Compound, Symmetry, System, Functional, Volume [Å³/atom]
Al1 Ga2 In1 Sb4, "P4̄m2, tetragonal", superlattice with a 1 + 1 repeat, PET-OMat-S (machine-learned potential), 31.6
Mo2 S1 Se1 Te2, "P3m1, trigonal", -, rev-vdW-DF2, 21.9